DFT results

We ran r2SCAN+rVV10 on HfSe₃ in P2₁/m and found that its net magnetic moment μ is 0.0 Bohr magnetons per atom. When SnOF₂ in C2/c is calculated with r2SCAN+rVV10, the net magnetic moment μ is 0.0 Bohr magnetons per atom. When cubic perovskite KPaO₃ is calculated with r²SCAN, the net magnetic moment μ is 0.0 Bohr magnetons per atom. When MgPd₂Ag in P4/mmm is calculated with r²SCAN, the net magnetic moment μ is 0.0 Bohr magnetons per atom. We ran r2SCAN+rVV10 on CsRbHfO₃ in Cmcm and found that its net magnetic moment μ is 0.0 Bohr magnetons per atom. When Ru₂B₃ in R3̄m is calculated with r²SCAN, the net magnetic moment μ is 0.0 Bohr magnetons per atom. When Zr₅Tl₃Sn in P6₃/mcm is calculated with r²SCAN, the net magnetic moment μ is 0.0 Bohr magnetons per atom. We ran r²SCAN on ordered Na₀.₂Li₀.₈ in I4/mmm and found that its net magnetic moment μ is 0.0 Bohr magnetons per atom.